First-principles data

Calculations on the (10-10) surface plane of hexagonal Ba₂Al in P-62m, hexagonal (thickness t = 22.7 Å) with r²SCAN yield an average nearest-neighbour interatomic distance of 3.340 angstrom, a film thickness (nucleus to nucleus) of 20.79 angstrom and a shortest interatomic distance d_min of 2.674 angstrom.

With HSE06, we obtain for W_{Ti} in L12 TiIr₃ (1 out of 8) a density of states N(E) averaged over approximately EF ± 0.4 eV of 0.443 states/eV per atom.

With HSE06, we obtain for the (101) surface plane of tetragonal YRuSb₂ in P4/nmm, tetragonal (thickness t = 11.8 Å) a density of states N(E) averaged over approximately EF ± 0.2 eV of 0.237 states/eV per atom.

With PBEsol, we obtain for the (101) surface of TaAu in P4/mmm (11.8 Å film) a density of states N(E) averaged over approximately EF ± 0.2 eV of 0.739 states/eV per atom.

With r²SCAN+SOC, we obtain for Li_{Ir} in A15 V₃Ir in Pm-3n, cubic (1 out of 8) a density of states N(E) averaged over approximately EF ± 0.4 eV of 0.785 states/eV per atom.

With PBEsol, we obtain for neutral vanadium on the tantalum site (site 2 of 2) in hexagonal Ta₄VN₅ in P-6m2, hexagonal (pure-element reservoirs, 40-atom supercell) an E_f of 0.14 eV.

Calculations on Mo_{Au} in cubic Nb₃Au in Pm-3n, cubic (1 out of 8) with r²SCAN yield a substitutional energy of -0.15 eV.

With HSE06, we obtain for the (110) surface plane of tetragonal BaPdP in I4₁md, tetragonal (thickness t = 12.4 Å) a calculated bandgap energy of 0.00 eV.

With vdW-DF, we obtain for the (010) surface of NiWO4 in P2/c (16.9 Å film) (remark: not the ground state; doubtful: it includes the strain energy of another functional's geometry) an E_surf of 0.92 J m⁻².

With r²SCAN, we obtain for Hg_{Ag} (site 2 of 2) in tetragonal Ag₃CuZn₁₂ in P4/mmm, tetragonal (dopant: Hg, 16.7%) a mean distance between the dopant and its 12 nearest neighbours of 2.808 angstrom and an atomic volume change ΔΩ/Ω0 of 1.362 %.

With LDA, we obtain for Ga_{Al}⁰ (site 3 of 3) in monoclinic In₃Ga₂Al₃P₈ in Pm, monoclinic (32-atom simulation cell) a calculated max. energy gap near EF of 1.095 eV and a calculated energy gap between occupied and unoccupied states of 1.095 eV.

With GAM, we obtain for hexagonal La₃NiInS₇ in P6₃, hexagonal (remark: not the ground state) a max. atomic spin moment ms of 1.209 μB.

Calculations on the (001) surface plane of tetragonal TaTi₂O₆ in P4₂/mnm, tetragonal (thickness t = 4.5 Å) with PBEsol yield an E_surf of 1.63 J m⁻².

Calculations on a neutral Ge vacancy (site 1 of 5) in SnGe5Se3Te3 in Cm (36-atom cell, from the pure elements) with rSCAN (remark: doubtful: it includes the strain energy of another functional's geometry) yield an E_f of 0.53 eV.

Calculations on Va_{Ge}⁰ (site 3 of 4) in monoclinic SnGe₄Se₄Te in Cm, monoclinic (pure-element reservoirs, 30-atom supercell) with HSE06 (remark: doubtful: it includes the strain energy of another functional's geometry) yield an E_f of -0.01 eV.

With SevenNet-l3i5 (machine-learned potential), we obtain for the (110) surface plane of tetragonal CaLaS₂ in P4/mmm, tetragonal (thickness t = 14.3 Å) an E_surf of 0.42 J m⁻².